Computed values

| formula | space group | system | functional | remark | result | experimental value |
|---|---|---|---|---|---|---|
| FePdNi3 | P-1, #2 | - | DFT-r2SCAN | - | mean density of states in a window of roughly ±0.2 eV centred on EF 0.711 states/eV per atom; DOS spin polarization near EF -59.21 %; largest local spin magnetic moment μ_spin 3.215 Bohr magnetons | - |
| pseudowollastonite-type SrSiO3 | - | scandium atom occupying a strontium lattice site (site 1 of 2), 1 out of 6 | GW (G0W0@r²SCAN) | - | theoretical maximum bandgap in the neighbourhood of the Fermi energy 5.569 eV; theoretical HOMO-LUMO gap 1.399 eV | - |
| Ti2NbSi6 | C222, #21 | arsenic atom occupying a silicon lattice site (14-fold site), 1 out of 24 | PET-MAD-S 1.6 (machine-learned potential) | - | substitutional energy -0.07 eV | - |
| MgAg2SiTe4 | I-42m | - | PET-MAD-S 1.6+D3(BJ) (machine-learned potential) | - | second-order elastic constant C44 21.33 GPa; Poisson's ratio (Hill) 0.365; polycrystalline longitudinal sound velocity 3.507 km/s; transverse acoustic velocity vT in polycrystalline form 1.616 km/s; elastic Debye temperature θD 173.2 K | - |
| Sc4GaTe2Se | P2/m, #10 | - | HSEsol | - | mean density of states in a window of roughly ±0.4 eV centred on EF 0.304 states/eV per atom | - |
| 211 MAX phase Ti2AlC | - | manganese atom occupying an aluminum lattice site, Mn doping level: 12.5% | DFT-r2SCAN | - | mean density of states in a window of roughly ±0.4 eV centred on EF 0.439 states/eV per atom; DOS spin polarization near EF 2.63 %; total spin moment per cell 4.239 Bohr magnetons; largest local spin magnetic moment μ_spin 4.208 Bohr magnetons | - |
| beta-MoSi2 | P6222, #180 | magnesium atom occupying a silicon lattice site, 1 out of 18 | PET-OMat-S (machine-learned potential) | - | substitutional energy 0.73 eV | - |
| RbMgBi | P4/nmm | - | DFT-HSE06 | - | theoretical maximum bandgap in the neighbourhood of the Fermi energy 0.878 eV; theoretical HOMO-LUMO gap 0.878 eV | - |
| Zr3Ni4Ge4 | Immm, #71 | - | DFT-PBEsol | - | mean density of states in a window of roughly ±0.4 eV centred on EF 0.440 states/eV per atom | - |
| Heusler CrRu2Sn | - | - | DFT (LDA) | not the ground state | total magnetic moment per atom 0.51 μB/atom | - |
| Ca2Zn3Ge | Pmc21 | (010) surface, 7.7 Å film | DFT-HSE06 | - | theoretical bandgap energy 0.00 eV | - |
| UAsTe | P4/nmm, #129 | neutral uranium-site vacancy, 24-atom supercell, referenced to the pure elements | DFT-HSE06 | doubtful: it includes the strain energy of another functional's geometry | energy of formation 3.49 eV | - |
| NbW2MoS8 | Imm2, #44 | neutral sulfur-site vacancy (site 2 of 4), 24-site supercell | HSE06+D3(BJ) | - | mean density of states in a window of roughly ±0.4 eV centred on EF 0.114 states/eV per atom | - |
| hcp Au (11-20) | - | 5.7 Å thick film | DFT (LDA) | - | work function φ 5.48 eV | Au (Fm-3m): work function = 5.22 eV |
| ZnBr2 (110) | I-42d, #122 | 10.2 Å thick film | HSE12 | - | theoretical bandgap energy 4.83 eV | - |
| Ba2LaRhO6 | Fm-3m, #225 | - | DFT-r2SCAN | - | mean density of states in a window of roughly ±0.4 eV centred on EF 0.321 states/eV per atom; DOS spin polarization near EF -95.97 %; largest local spin magnetic moment μ_spin 1.060 Bohr magnetons | - |
| Ag4In (10-11) | R-3m, #166 | 7.7 Å thick film | DFT-HSE06 | doubtful: it includes the strain energy of another functional's geometry | γ_surf 0.63 J m-2 | - |
| Pt6AgIn | P4/mmm, #123 | nickel atom occupying a silver lattice site, 1 out of 4 | AM05 | - | mean density of states in a window of roughly ±0.4 eV centred on EF 0.917 states/eV per atom | - |
| Sr2TlSbO6 | R-3, #148 | neutral oxygen-site vacancy, 30-atom supercell, referenced to the pure elements | DFT (LDA) | doubtful: it includes the strain energy of another functional's geometry | energy of formation 3.04 eV | - |
| CrRu2 (100) | C2/m, #12 | 9.3 Å thick film | v2-sregTM | - | work function φ 4.50 eV | - |
| Sn2GeSi | Ama2 | (010) surface, 12.1 Å film, hydrogen-capped | DFT-r2SCAN | - | ionization potential 4.42 eV | - |
| Ba2HfSe4 (100) | I4/mmm, #139 | 5.1 Å thick film | DFT-r2SCAN | - | γ_surf 0.33 J m-2 | - |
| L21 YAu2In (110) | - | 4.9 Å thick film | DFT-PBEsol | - | γ_surf 1.06 J m-2 | - |
| HfNi7As2 | I4/mmm, #139 | - | DFT (LDA) | - | theoretical bandgap energy 0.00 eV | - |